First-principles data

WRh6Pt (C2/m) / r2SCAN meta-GGA / volume-specific absorption cross-section σ_abs/V of a small sphere in H₂O (400–700 nm): 7.6 μm²/μm³ / volume-specific absorption cross-section σ_abs/V of a small sphere in H₂O (700–1350 nm): 1.9 μm²/μm³
Pd2HfSb (P4/mmm) / r2SCAN meta-GGA / volume-specific absorption cross-section σ_abs/V of a small sphere in H₂O (400–700 nm): 13 μm²/μm³ / volume-specific absorption cross-section σ_abs/V of a small sphere in H₂O (700–1350 nm): 4.6 μm²/μm³
VWCr2 (F-43m) / r2SCAN meta-GGA / volume-specific absorption cross-section σ_abs/V of a small sphere in H₂O (400–700 nm): 8.5 μm²/μm³ / volume-specific absorption cross-section σ_abs/V of a small sphere in H₂O (700–1350 nm): 4.2 μm²/μm³
PrMgSn (I4/mmm) / r2SCAN meta-GGA / volume-specific absorption cross-section σ_abs/V of a small sphere in H₂O (400–700 nm): 14 μm²/μm³ / volume-specific absorption cross-section σ_abs/V of a small sphere in H₂O (700–1350 nm): 6.8 μm²/μm³
CaYAu2 (P4/mmm) / r2SCAN meta-GGA / volume-specific absorption cross-section σ_abs/V of a small sphere in H₂O (400–700 nm): 34 μm²/μm³ / volume-specific absorption cross-section σ_abs/V of a small sphere in H₂O (700–1350 nm): 5.9 μm²/μm³
Sc3RuPd2Ga3 (P-62m) / r2SCAN meta-GGA / volume-specific absorption cross-section σ_abs/V of a small sphere in H₂O (400–700 nm): 12 μm²/μm³ / volume-specific absorption cross-section σ_abs/V of a small sphere in H₂O (700–1350 nm): 6.7 μm²/μm³
Sc2InO (Cmcm) / r2SCAN meta-GGA / volume-specific absorption cross-section σ_abs/V of a small sphere in H₂O (400–700 nm): 18 μm²/μm³ / volume-specific absorption cross-section σ_abs/V of a small sphere in H₂O (700–1350 nm): 6.3 μm²/μm³
NaCl-type mercuric telluride / r2SCAN+rVV10 / volume-specific absorption cross-section σ_abs/V of a small sphere in H₂O (400–700 nm): 8.1 μm²/μm³ / volume-specific absorption cross-section σ_abs/V of a small sphere in H₂O (700–1350 nm): 8.9 μm²/μm³
Ti2Cr3Fe (R-3m) / r2SCAN meta-GGA / volume-specific absorption cross-section σ_abs/V of a small sphere in H₂O (400–700 nm): 9.8 μm²/μm³ / volume-specific absorption cross-section σ_abs/V of a small sphere in H₂O (700–1350 nm): 3.0 μm²/μm³
Zr2Pt2Ge (P4/mbm) / r2SCAN meta-GGA / volume-specific absorption cross-section σ_abs/V of a small sphere in H₂O (400–700 nm): 12 μm²/μm³ / volume-specific absorption cross-section σ_abs/V of a small sphere in H₂O (700–1350 nm): 3.6 μm²/μm³
Y6GeSb2Se3 (C2/m) / r2SCAN+rVV10 / volume-specific absorption cross-section σ_abs/V of a small sphere in H₂O (400–700 nm): 13 μm²/μm³ / volume-specific absorption cross-section σ_abs/V of a small sphere in H₂O (700–1350 nm): 13 μm²/μm³
TmFe2B2 (I4/mmm) / r2SCAN meta-GGA / volume-specific absorption cross-section σ_abs/V of a small sphere in H₂O (400–700 nm): 14 μm²/μm³ / volume-specific absorption cross-section σ_abs/V of a small sphere in H₂O (700–1350 nm): 5.3 μm²/μm³
Sr3AuN (Pm-3m) / r2SCAN+rVV10 / volume-specific absorption cross-section σ_abs/V of a small sphere in H₂O (400–700 nm): 23 μm²/μm³ / volume-specific absorption cross-section σ_abs/V of a small sphere in H₂O (700–1350 nm): 25 μm²/μm³
Nb4InC2Bi (P-6m2) / r2SCAN meta-GGA / volume-specific absorption cross-section σ_abs/V of a small sphere in H₂O (400–700 nm): 13 μm²/μm³ / volume-specific absorption cross-section σ_abs/V of a small sphere in H₂O (700–1350 nm): 4.8 μm²/μm³
BaPtAuIn (R3m) / r2SCAN meta-GGA / volume-specific absorption cross-section σ_abs/V of a small sphere in H₂O (400–700 nm): 27 μm²/μm³ / volume-specific absorption cross-section σ_abs/V of a small sphere in H₂O (700–1350 nm): 5.7 μm²/μm³
MgCo6Ge6 (Immm) / r2SCAN meta-GGA / volume-specific absorption cross-section σ_abs/V of a small sphere in H₂O (400–700 nm): 13 μm²/μm³ / volume-specific absorption cross-section σ_abs/V of a small sphere in H₂O (700–1350 nm): 4.7 μm²/μm³
Sc6GeAs2Se3 (C2/m) / r2SCAN meta-GGA / volume-specific absorption cross-section σ_abs/V of a small sphere in H₂O (400–700 nm): 14 μm²/μm³ / volume-specific absorption cross-section σ_abs/V of a small sphere in H₂O (700–1350 nm): 10 μm²/μm³
NiRuP (F-43m) / r2SCAN meta-GGA / volume-specific absorption cross-section σ_abs/V of a small sphere in H₂O (400–700 nm): 20 μm²/μm³ / volume-specific absorption cross-section σ_abs/V of a small sphere in H₂O (700–1350 nm): 4.9 μm²/μm³
BaIn3Al (I4mm) / r2SCAN meta-GGA / volume-specific absorption cross-section σ_abs/V of a small sphere in H₂O (400–700 nm): 11 μm²/μm³ / volume-specific absorption cross-section σ_abs/V of a small sphere in H₂O (700–1350 nm): 4.8 μm²/μm³
LaAuAl5 (P4/mmm) / r2SCAN meta-GGA / volume-specific absorption cross-section σ_abs/V of a small sphere in H₂O (400–700 nm): 12 μm²/μm³ / volume-specific absorption cross-section σ_abs/V of a small sphere in H₂O (700–1350 nm): 4.9 μm²/μm³
TaOs3Be8 (P3m1) / r2SCAN meta-GGA / volume-specific absorption cross-section σ_abs/V of a small sphere in H₂O (400–700 nm): 10 μm²/μm³ / volume-specific absorption cross-section σ_abs/V of a small sphere in H₂O (700–1350 nm): 4.3 μm²/μm³
ZrV2P (Cmcm) / r2SCAN meta-GGA / volume-specific absorption cross-section σ_abs/V of a small sphere in H₂O (400–700 nm): 12 μm²/μm³ / volume-specific absorption cross-section σ_abs/V of a small sphere in H₂O (700–1350 nm): 4.3 μm²/μm³
Sr3Cu4Sn4 (Immm) / r2SCAN meta-GGA / volume-specific absorption cross-section σ_abs/V of a small sphere in H₂O (400–700 nm): 22 μm²/μm³ / volume-specific absorption cross-section σ_abs/V of a small sphere in H₂O (700–1350 nm): 9.0 μm²/μm³
Y2TiNi3Ge4 (P-4m2) / r2SCAN meta-GGA / volume-specific absorption cross-section σ_abs/V of a small sphere in H₂O (400–700 nm): 16 μm²/μm³ / volume-specific absorption cross-section σ_abs/V of a small sphere in H₂O (700–1350 nm): 5.0 μm²/μm³
Sc3Rh3Ga8 (Immm) / r2SCAN meta-GGA / volume-specific absorption cross-section σ_abs/V of a small sphere in H₂O (400–700 nm): 13 μm²/μm³ / volume-specific absorption cross-section σ_abs/V of a small sphere in H₂O (700–1350 nm): 5.2 μm²/μm³
BiAlSe2 (C2/c) / r2SCAN+rVV10 / volume-specific absorption cross-section σ_abs/V of a small sphere in H₂O (400–700 nm): 17 μm²/μm³ / volume-specific absorption cross-section σ_abs/V of a small sphere in H₂O (700–1350 nm): 13 μm²/μm³
Sr2Au4Zn3Bi (P-4m2) / r2SCAN meta-GGA / volume-specific absorption cross-section σ_abs/V of a small sphere in H₂O (400–700 nm): 23 μm²/μm³ / volume-specific absorption cross-section σ_abs/V of a small sphere in H₂O (700–1350 nm): 3.9 μm²/μm³
tetradymite-type Hf2PTe2 (R-3m) / r2SCAN+rVV10 / volume-specific absorption cross-section σ_abs/V of a small sphere in H₂O (400–700 nm): 9.5 μm²/μm³ / volume-specific absorption cross-section σ_abs/V of a small sphere in H₂O (700–1350 nm): 10 μm²/μm³
Mg2RhIn3 (P63/mmc) / r2SCAN meta-GGA / volume-specific absorption cross-section σ_abs/V of a small sphere in H₂O (400–700 nm): 13 μm²/μm³ / volume-specific absorption cross-section σ_abs/V of a small sphere in H₂O (700–1350 nm): 4.8 μm²/μm³
Y4NiAg3 (P4/mmm) / r2SCAN meta-GGA / volume-specific absorption cross-section σ_abs/V of a small sphere in H₂O (400–700 nm): 31 μm²/μm³ / volume-specific absorption cross-section σ_abs/V of a small sphere in H₂O (700–1350 nm): 8.2 μm²/μm³
Mn2NiIn (F-43m) / r2SCAN meta-GGA / volume-specific absorption cross-section σ_abs/V of a small sphere in H₂O (400–700 nm): 13 μm²/μm³ / volume-specific absorption cross-section σ_abs/V of a small sphere in H₂O (700–1350 nm): 7.3 μm²/μm³
La4RuIn12 (Im-3m) / r2SCAN meta-GGA / volume-specific absorption cross-section σ_abs/V of a small sphere in H₂O (400–700 nm): 16 μm²/μm³ / volume-specific absorption cross-section σ_abs/V of a small sphere in H₂O (700–1350 nm): 4.7 μm²/μm³